compound	system	theory	remark	result
amorphous multicomponent oxide with In, Ga and Zn cations in a mole ratio of 1:1:4	O atom (neighbours Zn at 1.93 Å (which has 4 O), Zn at 1.99 Å (4 O), Zn at 2.00 Å (4 O), Zn at 2.05 Å (4 O)), pristine, quenched model 6, 1 eV broadening, energies calibrated against the measured ZnO peak	LAK with a full core hole on r²SCAN geometries	not checked against measurements; a learned potential made the glass	O K-edge absorption cross section at the 1st of 2 peaks 1.23 Mb; σ_peak (O K-edge, 2nd of 2 peaks) 0.39 Mb
a-In-Ga-O (cation ratio In:Ga = 3:1)	O atom (neighbours In at 2.11 Å (which has 6 O), In at 2.12 Å (6 O), In at 2.14 Å (6 O), In at 2.34 Å (6 O)), pristine, quenched model 3, 1 eV broadening, energies calibrated against the measured ZnO peak	LAK with a full core hole on r²SCAN geometries	not checked against measurements; a learned potential made the glass	O K-edge absorption cross section at the 1st of 2 peaks 0.95 Mb; σ_peak (O K-edge, 2nd of 2 peaks) 0.86 Mb
a-InGaZnO4 (low density, 4.75 g/cc)	O atom (neighbours Ga at 1.83 Å (which has 4 O), Zn at 1.90 Å (3 O), In at 2.10 Å (5 O); 2.88 Å from the defect) at an O vacancy (charge +2; the missing O was bonded to 2 Ga and 1 Zn; nearest metals Ga at 2.5 Å, Ga at 2.9 Å, Zn at 3.0 Å, Ga at 3.6 Å and In at 3.8 Å), 1 eV line broadening, absolute energy scale set by the measured peak of ZnO	r²SCAN with half a core hole	not checked against measurements; a learned potential made the glass	O K-edge absorption cross section at the 1st of 4 peaks 1.36 Mb; σ_peak (O K-edge, 2nd of 4 peaks) 0.76 Mb; σ_peak (O K-edge XAS, peak 3 of 4) 0.52 Mb; oxygen K-edge X-ray absorption cross section at peak 4 of 4 0.45 Mb
a-Ga-Zn-O (cation ratio Ga:Zn = 5:1)	O atom (neighbours Ga at 1.93 Å (which has 4 O), Ga at 1.95 Å (5 O), Ga at 1.95 Å (3 O), Zn at 2.37 Å (6 O); 2.67 Å from the defect) at an O vacancy (charge 0; the missing O was bonded to 3 Ga; nearest metals Ga at 1.5 Å, Ga at 1.6 Å, Ga at 2.8 Å, Ga at 3.1 Å and Ga at 3.7 Å), 1 eV line broadening, absolute energy scale set by the measured peak of ZnO	r²SCAN with half a core hole	not checked against measurements; a learned potential made the glass	O K-edge absorption cross section at the 1st of 3 peaks 1.24 Mb; σ_peak (O K-edge, 2nd of 3 peaks) 1.06 Mb; σ_peak (O K-edge XAS, peak 3 of 3) 1.15 Mb
amorphous In-Ga oxide (In:Ga = 1:5)	O atom (neighbours Ga at 1.82 Å (which has 4 O), Ga at 1.97 Å (5 O), In at 2.19 Å (5 O)), defect-free, quenched sample 4, 1 eV broadening, energy scale calibrated to ZnO's measured peak	r²SCAN with a full core hole	not checked against measurements; a learned potential made the glass	O K-edge absorption cross section at the 1st of 4 peaks 0.86 Mb; σ_peak (O K-edge, 2nd of 4 peaks) 1.10 Mb; σ_peak (O K-edge XAS, peak 3 of 4) 0.73 Mb; oxygen K-edge X-ray absorption cross section at peak 4 of 4 0.38 Mb
a-In-Zn-O (cation ratio In:Zn = 1:3)	O atom (of a hydroxyl; neighbours Zn at 2.02 Å (which has 4 O), Zn at 2.06 Å (4 O), In at 2.20 Å (5 O); H at 0.990 Å; 0.99 Å from the defect) at interstitial H (charge +1; as a hydroxyl; nearest metals Zn at 2.4 Å, Zn at 2.4 Å, Zn at 2.6 Å, Zn at 2.6 Å and In at 2.6 Å), 1 eV line broadening, absolute energy scale set by the measured peak of ZnO	r²SCAN with half a core hole	not checked against measurements; a learned potential made the glass	O K-edge XAS cross section at the maximum of the sole peak 1.74 Mb
amorphous In-Ga-Zn oxide (In:Ga:Zn = 2:3:1)	O atom (neighbours Ga at 1.90 Å (which has 3 O), In at 2.15 Å (6 O), In at 2.20 Å (5 O); 3.25 Å from the defect) at an O vacancy (charge 0; the missing O was bonded to 2 Ga and 1 Zn; nearest metals Ga at 1.6 Å, Ga at 1.7 Å, Zn at 2.7 Å, Ga at 3.4 Å and Zn at 3.5 Å), 1 eV broadening, energy scale calibrated to ZnO's measured peak	LAK with a full core hole on r²SCAN geometries	not checked against measurements; a learned potential made the glass	O K-edge absorption cross section at the 1st of 3 peaks 0.91 Mb; σ_peak (O K-edge, 2nd of 3 peaks) 1.02 Mb; σ_peak (O K-edge XAS, peak 3 of 3) 0.42 Mb
amorphous multicomponent oxide with In, Ga and Zn cations in a mole ratio of 2:1:3	O atom (neighbours Zn at 1.90 Å (which has 4 O), Ga at 1.92 Å (4 O), Zn at 1.96 Å (4 O), In at 2.27 Å (6 O); 2.8 Å from the defect) at an O vacancy (charge +2; the missing O was bonded to 2 In and 1 Zn; nearest metals Zn at 2.4 Å, Zn at 2.6 Å, In at 2.7 Å, In at 3.0 Å and In at 3.1 Å), 1 eV line broadening, absolute energy scale set by the measured peak of ZnO	r²SCAN with a full core hole	not checked against measurements; a learned potential made the glass	O K-edge absorption cross section at the 1st of 3 peaks 1.11 Mb; σ_peak (O K-edge, 2nd of 3 peaks) 0.94 Mb; σ_peak (O K-edge XAS, peak 3 of 3) 0.39 Mb